DFT results

crystal & space group & functional & remark & mixing enthalpy with respect to Fm-3m AgBr and Fm-3m KBr [meV atom⁻¹] \\
\hline
KAgBr2 & P4/mmm & PBE & doubtful: the cell and its end members may not have kept one structure & 81.10 \\